DFT results

a-HfSiO₄, reaction Si-O + CH3OH → Si-OCH3 + H-O of one molecule with one Si-O bond, at a representative 1.66 Å Si–O bond, with the attacked Si coordinated by 4 O, and the leaving O by 1 Si and 2 Hf at 100° and 101° to that bond | PBE0-D3(BJ) on r2SCAN+rVV10 geometries (remark: a learned potential made the glass) | calculated E_g(Γ) before the molecule arrives 6.57 eV | calculated HOMO–LUMO gap of the reactant-complex cell at Γ 6.65 eV | calculated HOMO–LUMO gap of the product cell at Γ 6.63 eV
a-In₂O₃, reaction In-O + CH3OH → In-OCH3 + H-O of one molecule with one In-O bond, one site picked for a low TS, d(In–O) = 2.23 Å, CN(attacked In) = 5 O, CN(leaving O) = 4 In, ∠In–O–In = 95°, 109°, 111° to the bond | PBE0-D3(BJ) on r2SCAN+rVV10 geometries (remark: a learned potential made the glass) | calculated E_g(Γ) before the molecule arrives 2.79 eV
a-SrTiO₃, reaction Ti-O + HF → Ti-F + H-O of one molecule with one Ti-O bond, single representative site, bond length 1.78 Å, nearest neighbors 4 O for the attacked Ti and 1 Ti and 3 Sr for the leaving O, whose other bonds lie at 99°, 108° and 133° to the breaking bond | PBE0-D3(BJ) on r2SCAN+rVV10 geometries (remark: a learned potential made the glass) | calculated E_g(Γ) before the molecule arrives 5.25 eV
OSG (SiCOH) with a Si-CH₂-Si to Si-O-Si ratio of 1:3 (Si₃₂C₁₆O₄₈H₃₂ cell), reaction Si-O + CH3OH → Si-OCH3 + H-O of one molecule with one Si-O bond, single site chosen for a low-energy transition state: bond length 1.64 Å, Si under attack with 3 O and 1 C neighbors, departing O with 2 Si neighbors and a bond angle of 131° | r2SCAN+rVV10 (remark: the glass is a bond-switching model; the highest of 2 saddles) | calculated zone-centre energy gap of the cell at the reaction's saddle point 5.50 eV
amorphous GeS2, reaction Ge-S + H2S → Ge-SH + H-S of one molecule with one Ge-S bond, at one 2.15 Å bond picked for a low transition state, with the attacked Ge bonded to 3 S, and the leaving S to 2 Ge at an angle of 105° to the bond | PBE0-D3(BJ) on r2SCAN+rVV10 geometries (remark: a learned potential made the glass; the attacked bond doesn't fully break) | calculated zone-centre energy gap of the cell at the reaction's saddle point 3.01 eV | calculated HOMO–LUMO gap of the product cell at Γ 2.95 eV
a-Ta₃N₅, reaction Ta-N + H2 → Ta-H + H-N of one molecule with one Ta-N bond, one typical reaction site, bond length 2.15 Å, first shell of the attacked Ta: 6 N, of the leaving N: 4 Ta at 77°, 103° and 163° to the bond | PBE0-D3(BJ) on r2SCAN+rVV10 geometries (remark: a learned potential made the glass; the attacked bond doesn't fully break) | calculated zone-centre energy gap of the cell at the reaction's saddle point 3.04 eV | calculated HOMO–LUMO gap of the product cell at Γ 2.94 eV
SiO₂ glass with six Si atoms per OH group (represented by Si₃₆O₇₅H₆), reaction Si-OH + HBr → Si-Br + H2O of one molecule with one Si-OH bond, for a single site chosen for its low-energy transition state, bond length 1.61 Å, the Si under attack bound to 4 O and the departing O to 1 H and 1 Si at 125° to that bond | r2SCAN+rVV10 (remark: the glass is a bond-switching model; the highest of 2 saddles) | calculated zone-centre energy gap of the cell at the reaction's saddle point 4.99 eV
methyl-terminated OSG (SiCOH) with Me/Si = 1.0 (Si₂₂C₂₂O₃₃H₆₆ cell), reaction Si-CH3 + HBr → Si-Br + CH4 of one molecule with one Si-CH3 bond, attack on Si bonded to 3 O and 1 C, cleaving one typical 1.84 Å bond to C that carries 3 H and 1 Si, at 109°, 112° and 112° to that bond | PBE0-D3(BJ) on r2SCAN+rVV10 geometries (remark: the glass is a bond-switching model) | calculated E_g(Γ) before the molecule arrives 7.60 eV | calculated HOMO–LUMO gap of the reactant-complex cell at Γ 7.72 eV | calculated zone-centre energy gap of the cell at the reaction's saddle point 5.53 eV | calculated HOMO–LUMO gap of the product cell at Γ 7.63 eV
a-WO₃, reaction W-O + H2S → W-SH + H-O of one molecule with one W-O bond, breaking one 1.94 Å bond, chosen for its low saddle-point energy, between an attacked W with 5 O ligands and a leaving O linking 2 W at an angle of 105° | PBE0-D3(BJ) on r2SCAN+rVV10 geometries (remark: a learned potential made the glass; its cells are open ones, with large voids; the attacked bond doesn't fully break) | calculated zone-centre energy gap of the cell at the reaction's saddle point 3.82 eV | calculated HOMO–LUMO gap of the product cell at Γ 3.12 eV
amorphous LaAlO3, reaction La-O + HBr → La-Br + H-O of one molecule with one La-O bond, at one 2.79 Å bond picked for a low transition state, with the attacked La bonded to 6 O, and the leaving O to 4 La at angles of 87°, 127° and 130° to the bond | PBE0-D3(BJ) on r2SCAN+rVV10 geometries (remark: a learned potential made the glass; the molecule falls apart with no barrier; the attacked bond doesn't fully break) | calculated HOMO–LUMO gap of the product cell at Γ 6.02 eV
amorphous Si₅₂N₅₆H₁₆ (a model of Si-rich SiN:H at 13 at.% H concentration), reaction Si-Si + HCl → Si-Cl + H-Si of one molecule with one Si-Si bond, reacting bond 2.43 Å long, chosen for a low transition-state energy, attacked atom Si bonded to 3 N and 1 Si, leaving atom Si bonded to 1 H, 2 N and 1 Si, angles 106°, 110° and 117° to the bond | PBE0-D3(BJ) on r2SCAN+rVV10 geometries (remark: the glass is a bond-switching model) | calculated E_g(Γ) before the molecule arrives 3.99 eV | calculated HOMO–LUMO gap of the reactant-complex cell at Γ 3.97 eV
borophosphosilicate glass with three B and two P to 14 Si (modelled as Si28B6P4O75), reaction B-O + H2S → B-SH + H-O of one molecule with one B-O bond, at one 1.36 Å bond picked for a low product, with the attacked B bonded to 3 O, and the leaving O to 1 B and 1 Si at an angle of 149° to the bond | r2SCAN+rVV10 (remark: the glass is a bond-switching model) | calculated E_g(Γ) before the molecule arrives 5.78 eV | calculated HOMO–LUMO gap of the reactant-complex cell at Γ 4.23 eV | calculated zone-centre energy gap of the cell at the reaction's saddle point 5.69 eV | calculated HOMO–LUMO gap of the product cell at Γ 5.48 eV